Calculated properties

crystal & system & functional & remark & q for all E$_F$ within the Si band gap [e] \\
\hline
O dangling bond (backed by one Si) with added OH near the interface of SiO2 on Si(001) & in the amorphous SiO$_2$, 4.0 Å away from interface 1 & HISS & one site in one model; shallow levels aren't counted; a lower structure may be missing & 0.00 \\